trigonal AlN (P3m1, trigonal) by DFT-r2SCAN → E_form -1.37 eV per atom [measured: AlN (hexagonal, P63mc): formation enthalpy = -318 kJ/mol (298.15 K)]
tetragonal KSrSb (P4/nmm, tetragonal) by r2SCAN+rVV10 → E_form -0.92 eV per atom
Sc2WN4 (Fd-3m) by DFT-r2SCAN → E_form -1.41 eV per atom
tetragonal Nb2HgZn2Al2Si2 (I4/mmm, tetragonal) by DFT-r2SCAN → E_form -0.05 eV per atom
hexagonal LaCoNi4 (P6/mmm, hexagonal) by DFT-r2SCAN → E_form -0.14 eV per atom [measured: LaCoNi4 (CaCu5 type, P6/mmm): formation enthalpy = -147.3 kJ/mol (298 K)]
YMg3AsP2 (C2/m) by r2SCAN+rVV10 → E_form -1.01 eV per atom
CuGaP (P-3m1) by r2SCAN+rVV10 → E_form -0.12 eV per atom
orthorhombic Pd3S (Cmcm, orthorhombic) by DFT-r2SCAN → E_form -0.27 eV per atom